Calculated properties

We ran r2SCAN on 193Ir Mössbauer spectroscopy of Ta₂MoIr in P4/mmm and found that its ΔE_Q(Ir) is 2.84 mm/s, its principal component of the electric field gradient at the iridium site is 18.4 ×10²¹ V/m² and its EFG asymmetry parameter η at the Ir site is 0.00.
We ran r²SCAN+rVV10 on 197Au Mössbauer spectroscopy of Ba₂PtAuAs₂ in P6̄m2 and found that its ΔE_Q(Au) is 4.54 mm/s, its principal component of the electric field gradient at the gold site is 42.8 ×10²¹ V/m² and its EFG asymmetry parameter η at the Au site is 0.00.
We ran r2SCAN on the 193Ir Mössbauer spectrum of IrCuGa in P-6m2 and found that its ΔE_Q(Ir) is -2.91 mm/s, its principal component of the electric field gradient at the iridium site is -18.9 ×10²¹ V/m² and its EFG asymmetry parameter η at the Ir site is 0.00.
We ran r²SCAN+rVV10 on the 197Au Mössbauer spectrum of BaAuSe3 in P21/m and found that its ΔE_Q(Au) is -3.30 mm/s, its principal component of the electric field gradient at the gold site is -28.1 ×10²¹ V/m² and its EFG asymmetry parameter η at the Au site is 0.81.
We ran r2SCAN on 193Ir Mössbauer spectroscopy of MgIrIn in P4₂/mmc and found that its ΔE_Q(Ir) is -3.35 mm/s, its principal component of the electric field gradient at the iridium site is -21.7 ×10²¹ V/m² and its EFG asymmetry parameter η at the Ir site is 0.00.
When the 193Ir Mössbauer spectrum of IrPdAl2 in P4/mmm is calculated with r2SCAN, the ΔE_Q(Ir) is -1.55 mm/s, the principal component of the electric field gradient at the iridium site is -10.1 ×10²¹ V/m² and the EFG asymmetry parameter η at the Ir site is 0.00.
When 197Au Mössbauer spectroscopy of Ba₈AuO₂ in C2/m is calculated with r²SCAN+rVV10, the ΔE_Q(Au) is 2.35 mm/s, the principal component of the electric field gradient at the gold site is 22.1 ×10²¹ V/m² and the EFG asymmetry parameter η at the Au site is 0.05.
We ran r2SCAN on 197Au Mössbauer spectroscopy of BaY₂AgAu₂In₃ in Amm2 and found that its ΔE_Q(Au) is 2.61 mm/s, its principal component of the electric field gradient at the gold site is 24.3 ×10²¹ V/m² and its EFG asymmetry parameter η at the Au site is 0.28.
When 193Ir Mössbauer spectroscopy of LaNb₂Ir₂ in I4/mmm is calculated with r2SCAN, the ΔE_Q(Ir) is -3.40 mm/s, the principal component of the electric field gradient at the iridium site is -22.1 ×10²¹ V/m² and the EFG asymmetry parameter η at the Ir site is 0.00.
When 193Ir Mössbauer spectroscopy of Sc₂MgIr₄Ga in P4/mmm is calculated with r2SCAN, the ΔE_Q(Ir) is 0.42 mm/s, the principal component of the electric field gradient at the iridium site is 2.59 ×10²¹ V/m² and the EFG asymmetry parameter η at the Ir site is 0.51.
When the 193Ir Mössbauer spectrum of Zr2IrGa2 in P4/mbm is calculated with r2SCAN, the ΔE_Q(Ir) is 2.30 mm/s, the principal component of the electric field gradient at the iridium site is 14.9 ×10²¹ V/m² and the EFG asymmetry parameter η at the Ir site is 0.00.
We ran r2SCAN on the 197Au Mössbauer spectrum of L12 AgAu3 in Pm-3m and found that its ΔE_Q(Au) is -0.45 mm/s, its principal component of the electric field gradient at the gold site is -4.25 ×10²¹ V/m² and its EFG asymmetry parameter η at the Au site is 0.00.
When 197Au Mössbauer spectroscopy of AgAuSn₆ in R3̄ is calculated with r2SCAN, the ΔE_Q(Au) is 1.52 mm/s, the principal component of the electric field gradient at the gold site is 14.3 ×10²¹ V/m² and the EFG asymmetry parameter η at the Au site is 0.01.
When 193Ir Mössbauer spectroscopy of NiIrF₆ in R3̄ is calculated with r2SCAN, the ΔE_Q(Ir) is 6.55 mm/s, the principal component of the electric field gradient at the iridium site is 42.5 ×10²¹ V/m² and the EFG asymmetry parameter η at the Ir site is 0.00.
When the 193Ir Mössbauer spectrum of Sr2LaIrO6 in R-3 is calculated with r2SCAN, the ΔE_Q(Ir) is -4.33 mm/s, the principal component of the electric field gradient at the iridium site is -28.1 ×10²¹ V/m² and the EFG asymmetry parameter η at the Ir site is 0.00.
We ran r2SCAN on 197Au Mössbauer spectroscopy of PdAuAl₄ in P4/mmm and found that its ΔE_Q(Au) is -0.17 mm/s.
When the 193Ir Mössbauer spectrum of LaZrIr2Zn in I-4m2 is calculated with r2SCAN, the ΔE_Q(Ir) is -3.91 mm/s, the principal component of the electric field gradient at the iridium site is -24.0 ×10²¹ V/m² and the EFG asymmetry parameter η at the Ir site is 0.58.
We ran r2SCAN on 193Ir Mössbauer spectroscopy of Ca₂IrPt₃Ge₄ in P4̄m2 and found that its ΔE_Q(Ir) is -0.26 mm/s, its principal component of the electric field gradient at the iridium site is -1.69 ×10²¹ V/m² and its EFG asymmetry parameter η at the Ir site is 0.00.
We ran r2SCAN on 193Ir Mössbauer spectroscopy of YIrGa₄ in Cmcm and found that its ΔE_Q(Ir) is 1.93 mm/s, its principal component of the electric field gradient at the iridium site is 12.2 ×10²¹ V/m² and its EFG asymmetry parameter η at the Ir site is 0.36.
We ran r²SCAN+rVV10 on 193Ir Mössbauer spectroscopy of KCoIrCl₆ in C2 and found that its ΔE_Q(Ir) is 0.31 mm/s, its principal component of the electric field gradient at the iridium site is 2.03 ×10²¹ V/m² and its EFG asymmetry parameter η at the Ir site is 0.15.
When 197Au Mössbauer spectroscopy of La₄PdAgAu₂ in R3̄m is calculated with r2SCAN, the ΔE_Q(Au) is 0.15 mm/s, the principal component of the electric field gradient at the gold site is 1.41 ×10²¹ V/m² and the EFG asymmetry parameter η at the Au site is 0.00.
When 193Ir Mössbauer spectroscopy of IrPdPt₃ in P1̄ is calculated with r2SCAN, the ΔE_Q(Ir) is 0.33 mm/s, the principal component of the electric field gradient at the iridium site is 1.85 ×10²¹ V/m² and the EFG asymmetry parameter η at the Ir site is 0.98.
When the 197Au Mössbauer spectrum of PdPtAuSn in I-4m2 is calculated with r2SCAN, the ΔE_Q(Au) is -1.26 mm/s, the principal component of the electric field gradient at the gold site is -11.9 ×10²¹ V/m² and the EFG asymmetry parameter η at the Au site is 0.00.
When 197Au Mössbauer spectroscopy of AuNb₄Te₈ in R3̄m is calculated with r²SCAN+rVV10, the ΔE_Q(Au) is -0.17 mm/s, the principal component of the electric field gradient at the gold site is -1.60 ×10²¹ V/m² and the EFG asymmetry parameter η at the Au site is 0.00.
When the 197Au Mössbauer spectrum of La8PtAu2 in C2/m is calculated with r2SCAN, the ΔE_Q(Au) is 2.53 mm/s, the principal component of the electric field gradient at the gold site is 23.3 ×10²¹ V/m² and the EFG asymmetry parameter η at the Au site is 0.37.
When 197Au Mössbauer spectroscopy of Mg₄RhAu₂ in R3̄m is calculated with r2SCAN, the ΔE_Q(Au) is -0.56 mm/s, the principal component of the electric field gradient at the gold site is -5.26 ×10²¹ V/m² and the EFG asymmetry parameter η at the Au site is 0.00.
We ran r2SCAN on 193Ir Mössbauer spectroscopy of Ca₃IrCu₂ in Pnma and found that its ΔE_Q(Ir) is 1.78 mm/s, its principal component of the electric field gradient at the iridium site is 11.4 ×10²¹ V/m² and its EFG asymmetry parameter η at the Ir site is 0.26.
We ran r2SCAN on 193Ir Mössbauer spectroscopy of LiCm₂IrO₆ in P2₁/c and found that its ΔE_Q(Ir) is 2.94 mm/s, its principal component of the electric field gradient at the iridium site is 18.5 ×10²¹ V/m² and its EFG asymmetry parameter η at the Ir site is 0.44.
We ran r2SCAN on the 193Ir Mössbauer spectrum of Mg3IrAl3Ge2 in P-62m and found that its ΔE_Q(Ir) is 1.44 mm/s, its principal component of the electric field gradient at the iridium site is 9.36 ×10²¹ V/m² and its EFG asymmetry parameter η at the Ir site is 0.00.
When 197Au Mössbauer spectroscopy of Pd₂AuGa₈ in C2/m is calculated with r2SCAN, the ΔE_Q(Au) is -1.33 mm/s, the principal component of the electric field gradient at the gold site is -12.4 ×10²¹ V/m² and the EFG asymmetry parameter η at the Au site is 0.25.
When 193Ir Mössbauer spectroscopy of YIr₂GaB in Cmcm is calculated with r2SCAN, the ΔE_Q(Ir) is -2.84 mm/s, the principal component of the electric field gradient at the iridium site is -18.4 ×10²¹ V/m² and the EFG asymmetry parameter η at the Ir site is 0.12.
We ran r2SCAN on 197Au Mössbauer spectroscopy of La₂Pd₆AuB in C2/m and found that its ΔE_Q(Au) is -4.23 mm/s, its principal component of the electric field gradient at the gold site is -39.7 ×10²¹ V/m² and its EFG asymmetry parameter η at the Au site is 0.16.